Computed values

Task: estimate the DFT (r2SCAN) result for Ca3CTe in I4/mmm.
Answer: cell volume per atom 29 Å^3/atom

Task: estimate the r²SCAN+U result for Li3MnAl2NbO7 in R3m.
Answer: crystal density 4.40 g/cm^3 and formation energy with respect to competing phases 49 meV/atom

Q: What does r²SCAN+DMFT at 600 K, paramagnetic give for CaVN2 in P4/nmm (double counting: following, bands: r2scan, kelvin: 600)?
A: The band gap of the paramagnetic state from DMFT is 0.0 eV, the DMFT long-time local moment along one axis in the paramagnetic state, maximum over sites is 0.87 Bohr magnetons and the maximum DMFT instantaneous local moment √⟨m_z²⟩ is 1.69 Bohr magnetons.

Task: estimate the r²SCAN+U result for Li6Mn2O5F3 in Cc.
Answer: shear modulus of elasticity 73 GPa and modulus of elasticity 175 GPa

Task: estimate the DFT (r2SCAN) result for the (321) face of CaMn4Fe3O12 in Im-3 (remark: perhaps lowered by a distortion).
Answer: surface energy per unit area 1.1 J/m2

Task: estimate the r²SCAN+rVV10 result for Y2GaP3 in Pmn21.
Answer: heat of formation -1.4 eV/atom

Task: estimate the r²SCAN+rVV10 result for AgAu(OH)2 in P1.
Answer: magnetization M 0.0 μB/atom

Task: estimate the r²SCAN+U, by a search for non-collinear orders result for Sr2Cu3O5 in Immm.
Answer: net magnetic moment (non-collinear calculation) 0.00 μB per formula unit

Task: estimate the r²SCAN+U result for NiAl2O5 in C2/m.
Answer: cell volume per atom 10 Å^3/atom

Task: estimate the r²SCAN+rVV10 result for Li2Y2Ge2Mo9O24 in R-3m.
Answer: heat of formation -2.3 eV/atom

Task: estimate the r²SCAN+rVV10 result for CuCoCr2Te6 in P-4m2.
Answer: crystal density 6.74 g/cm^3, formation energy with respect to competing phases 29 meV/atom, cohesive energy 3.47 eV/atom and D(EF) 0.36 per eV per atom

Q: What does DFT (r2SCAN) give for the (110) face of HfMn2B4 in Immm?
A: The work function Φ is 4.3 eV.

Q: What does r²SCAN, quasi-harmonic to first order give for BiPO4 in P213?
A: The αV/3 at 300 K (r2SCAN) is 14.7 ×10⁻⁶ K⁻¹, the r2SCAN average linear TEC in the range 300–1000 K is 15.8 ×10⁻⁶ K⁻¹, the Grüneisen γ (300 K, r²SCAN) is 1.06 and the constant-volume thermal pressure coefficient at 300 K from the r2SCAN functional is 2.30 MPa/K.

Task: estimate the r²SCAN+rVV10 result for KrF2 in P21/c.
Answer: cell volume per atom 17 Å^3/atom

Task: estimate the DFT (r2SCAN) result for LiMgSc5V2N8 in P3m1.
Answer: cell volume per atom 10 Å^3/atom

Task: estimate the DFT (r2SCAN) result for ScRuSn2 in Immm.
Answer: magnetization M 0.0 μB/atom